Simulation summary

clean α-Al₂O₃(0001) surface, Cl atom (in CH3Cl2Si; bonded to Si, and to Al of the surface) of reacted SiMeCl3 (split into CH3Cl2Si (on Al and O) and Cl (on Al)), surface coverage 0.73 nm⁻²
functional: HSE06 ΔSCF on r2SCAN+rVV10 geometries
remark: its lab check passed, but had no case like this; other products may be lower
Cl 2p3/2 core-electron binding energy (CEBE) from the adsorbate-free substrate's vacuum level on a scale anchored to one measured line: 205.59 eV

am-SiO₂ with a surface F concentration of 4.1 at./nm², Cl atom (in Cl3MoO; bonded to Mo; one of 3 alike) of reacted MoOCl4 (split into Cl3MoO (on O) and Cl (on Si)), surface coverage 0.69 nm⁻²
functional: HSE06 ΔSCF on r2SCAN+rVV10 geometries
remark: its lab check passed, but had no case like this; one small patch, and a learned potential made the glass; the surface is metastable, as it has a lower form; other products may be lower
Cl 2p3/2 core-electron binding energy (CEBE) from the adsorbate-free substrate's vacuum level on a scale anchored to one measured line: 205.30 eV

bare Si(100), with buckled dimers (p(2×2)), Cl atom (bonded to Si of the surface; one of 3 alike) of reacted PCl3 (split into P (on Si) and 3 × Cl (on Si)), coverage 0.85 per nm²
functional: r2SCAN ΔSCF on r2SCAN+rVV10 geometries
remark: its lab check passed, but had no case like this; other products may be lower
Cl 2p3/2 core-electron binding energy (CEBE) from the adsorbate-free substrate's vacuum level on a scale anchored to one measured line: 204.03 eV

bare Cu(111), Cl atom (in C3H7Cl2Si; bonded to Si) of reacted Si(nPr)Cl3 (split into C3H7Cl2Si (on Cu) and Cl (on Cu)), coverage 1.14 per nm²
functional: RPBE ΔSCF on r2SCAN+rVV10 geometries
remark: its lab check passed, but had no case like this; other products may be lower
E_B(Cl 2p3/2) (E_F = 0, calibrated to one experimental line): 198.95 eV

pristine Ru(0001), Cl atom (bonded to Si, and to Ru of the surface; one of 2 alike) of intact adsorbed Si2Cl6, surface coverage 0.99 nm⁻²
functional: RPBE ΔSCF on r2SCAN+rVV10 geometries
remark: its lab check passed, but had no case like this; at best metastable, as a reacted form is lower
E_B(Cl 2p3/2) (E_F = 0, calibrated to one experimental line): 200.26 eV

bare (010) surface of NiSi (space group Pnma, b < a and b < c), Cl atom (in Cl4Mo; bonded to Mo, and to Ni of the surface) of reacted MoCl5 (split into Cl4Mo (on Ni and Si) and Cl (on Si)), surface coverage 0.89 nm⁻²
functional: PBEsol ΔSCF on r2SCAN+rVV10 geometries
remark: its lab check passed, but had no case like this; the thin slab distorts; the surface is metastable, as it has a lower form; other products may be lower
E_B(Cl 2p3/2) (E_F = 0, calibrated to one experimental line): 198.43 eV

pristine InP(110), Cl atom (bonded to In of the surface) of reacted Cl2 (split into Cl (on In) and Cl (on P)), surface coverage 0.68 nm⁻²
functional: r2SCAN ΔSCF on r2SCAN+rVV10 geometries
remark: its lab check passed, but had no case like this; other products may be lower
Cl 2p3/2 core-electron binding energy (CEBE) from the adsorbate-free substrate's vacuum level on a scale anchored to one measured line: 202.52 eV

hydroxylated anatase TiO₂ (001) facet with 4.7 singly coordinated OH groups per nm², Cl atom (in Cl3Hf; bonded to Hf; Cl-Hf 2.35 Å; one of 2 alike) of the adsorbed product of the step O-H* + HfCl4 → O-HfCl3* + HCl, surface coverage 0.78 nm⁻²
functional: r2SCAN ΔSCF on r2SCAN+rVV10 geometries
remark: its lab check passed, but had no case like this; the real surface's full reconstruction is left out; the product may have lower forms
Cl 2p3/2 core-electron binding energy (CEBE) from the adsorbate-free substrate's vacuum level on a scale anchored to one measured line: 203.80 eV

amorphous InGaZnO4 with 6.9 OH per nm², Cl atom (bonded to Ti, and to In of the surface) of intact adsorbed TiCl4, coverage 0.86 per nm²
functional: r2SCAN ΔSCF on r2SCAN+rVV10 geometries
remark: its lab check passed, but had no case like this; one small patch, and a learned potential made the glass; the surface is metastable, as it has a lower form; a bond of the surface opens
Cl 2p3/2 core-electron binding energy (CEBE) from the adsorbate-free substrate's vacuum level on a scale anchored to one measured line: 203.93 eV

hydroxyl-covered monoclinic HfO₂(-111) with OH densities of 2.3 nm⁻² (terminal) and 2.3 nm⁻² (bridging), Cl atom (bonded to H, and to Hf of the surface; donating an H bond to O) of intact adsorbed HCl, surface coverage 0.76 nm⁻²
functional: HSE06 ΔSCF on r2SCAN+rVV10 geometries
remark: its lab check passed, but had no case like this; at best metastable, as a reacted form is lower
Cl 2p3/2 core-electron binding energy (CEBE) from the adsorbate-free substrate's vacuum level on a scale anchored to one measured line: 205.59 eV

pristine Ir(111), Cl atom (bonded to 3 Ir of the surface) of the adsorbed product of the step MoO2Cl2 → MoO2Cl* + Cl*, surface coverage 0.98 nm⁻²
functional: r2SCAN ΔSCF on r2SCAN+rVV10 geometries
remark: its lab check passed, but had no case like this; the product may have lower forms
E_B(Cl 2p3/2) (E_F = 0, calibrated to one experimental line): 198.71 eV

Si0.5Ge0.5(100)-(2×1), with one H on each dimer atom, Cl atom (bonded to Hf; one of 4 alike) of intact adsorbed HfCl4, coverage 0.82 per nm²
functional: r2SCAN ΔSCF on r2SCAN+rVV10 geometries
remark: its lab check passed, but had no case like this; one random arrangement of the alloy
Cl 2p3/2 core-electron binding energy (CEBE) from the adsorbate-free substrate's vacuum level on a scale anchored to one measured line: 204.30 eV